ordered Sr0.5Ca0.5Se3 (space group No. 81), using the SrCaS6 cell parameters / HSE06 hybrid DFT / calculated minimum vertical band gap: 2.043 eV
CNTi2 (space group No. 58) / r2SCAN meta-GGA / electron-phonon mass enhancement parameter λ: 0.931 / electron mean free path at 300 K: 2.759 nm
YAlSe3 (space group P3m1) / DFT-LDA / atomic volume: 25.4 Å³ per atom
HfN6Nb3Ta2 (space group No. 187) / HSE06 hybrid DFT / ΔE_f: -1.31 eV/atom
CdCuO3Zn (space group No. 164) / r2SCAN meta-GGA / ΔE_f: -1.04 eV/atom
ScAlN2 (space group P4/nmm) / r2SCAN meta-GGA / ΔE_f: -1.71 eV/atom
Si2STeSe2 (space group Cm) / DFT-LDA / atomic volume: 27.6 Å³ per atom
GeNiPd (space group No. 129), (110)-plane biaxial strain: -1.5% / HSE06 hybrid DFT / calculated E_gap: 0.00 eV
rock salt titanium(III) nitride (space group No. 225), shear strain of +3.6% between the [001] and [110] directions / HSE06 hybrid DFT / density of states N(E) averaged over approximately E_F ± 0.2 eV: 0.328 states/eV per atom / average v_F: 9.005 10⁵ m/s
Co3RuSr8 (space group No. 221) / r2SCAN meta-GGA (remark: doubtful) / ΔE_f: 0.56 eV/atom
AsClTe (space group No. 186) / rVV10 / atomic volume: 27.6 Å³ per atom
O2SSrZr (space group No. 99) / r2SCAN meta-GGA (remark: without LO-TO splitting) / top zone-centre optical mode: 502 cm-1
OPScZn (space group No. 166) / r2SCAN meta-GGA / ΔE_f: -1.92 eV/atom
CK3N4NaSi (space group No. 8) / HSE06 hybrid DFT / calculated E_gap: 2.24 eV
AgAl2Cu (space group No. 67) / DFT (PBEsol) / calculated E_gap: 0.00 eV
Cu2HgGeS2Te2 (space group Fmm2), -1.6% biaxial strain in the (010) plane / DFT (PBEsol) (remark: without LO-TO splitting) / top zone-centre optical mode: 322 cm-1
ordered Mg0.2Cd0.8Se (space group No. 160), (0001)-plane biaxial strain: +2.4% / DFT-LDA / atomic volume: 27.9 Å³ per atom
ordered GaSb0.75P0.25 (space group No. 215) / r2SCAN meta-GGA / unit cell dimension a: 5.962 angstrom / theoretical density: 5.291 g/cc / mean NN distance: 2.512 angstrom / smallest first-neighbour distance of antimony: 2.632 angstrom / longest Sb–X distance (X = first-shell neighbor): 2.632 angstrom
Cu2InPd2Sn (space group No. 107), (110)-plane biaxial strain: +0.8% / HSE06 hybrid DFT / atomic volume: 16.9 Å³ per atom
AsRu2SiSr (space group No. 107) / DFT-LDA / density of states N(E) averaged over approximately E_F ± 0.4 eV: 0.461 states/eV per atom
AgF6Na (space group No. 148) / DFT (PBEsol) / elastic stiffness constant C33: 25.47 GPa / elastic stiffness constant C44: 12.43 GPa / polycrystalline transverse sound velocity: 1.395 km/s / θ_D from elastic constants: 188.6 K
At2Pb (space group No. 186), under uniaxial strain of +1.2% in the [11-20] direction / r2SCAN+rVV10 / strain averaged over the two transverse directions: -0.394 %
Mg2NiZn (space group No. 123) / HSE06 hybrid DFT / calculated E_gap: 0.00 eV
LiAlO2 (space group I-42d) / MS2 / calculated minimum vertical band gap: 5.750 eV
SiO2 (space group P21/c), -2.4% biaxial strain in the (001) plane, other dimensions held / DFT (PBEsol) / static dielectric constant ε_0: 4.1; vs lab value: unstrained SiO2 (amorphous, fused quartz): static permittivity 3.9 (at 1 MHz)
Fe3PPd (space group No. 221) / PBEsol+DMFT / largest screened d-shell local moment in the paramagnetic phase: 2.249 μB / largest instantaneous d-shell moment m_inst: 2.517 μB
CrB-type GeY (space group No. 63) / r2SCAN meta-GGA / atomic volume: 22.7 Å³ per atom
D022 vanadium trialuminide (space group No. 139), (110)-plane biaxial strain: +0.5% / HSE06 hybrid DFT (remark: without LO-TO splitting) / top zone-centre optical mode: 402 cm-1
Pd2Ta5Zn4Zr (space group No. 139) / PET-MAD-S 1.6 (machine-learned potential) / atomic volume: 16.4 Å³ per atom
Nb4W (space group No. 12) / HSE06 hybrid DFT / ΔE_f: -0.01 eV/atom
Al5TaTi4 (space group No. 123) / DFT (PBEsol) / ΔE_f: -0.38 eV/atom
ZrNI (zirconium nitride iodide) (space group No. 129) / B3PW91 / calculated E_gap: 3.11 eV